glassy MgSiO3, one triplet O2 molecule, guest stationary in the most stable position of one cell, its centre 2.33 Å from the nearest atom of the empty glass, nearest guest–host pair O–O at 2.63 Å / r2SCAN+rVV10 (remark: a learned potential made the glass; the search can miss sites where the gas takes an electron or reacts) / net charge of the molecule from Bader analysis -0.06 e / integrated spin density on the molecule divided by the free-molecule value 0.98 / bond length of the molecule 1.225 Å / largest atomic displacement u_max (glass atoms only) 0.28 Å / strain energy stored in the glass 0.10 eV